[vdW-DF-C09] lanthanum orthotantalate [C2/c, No. 15], neutral lanthanum vacancy, 24-atom cell: net spin magnetization integrated over the cell = 3 Bohr magnetons, max. atomic spin moment ms = 0.596 Bohr magnetons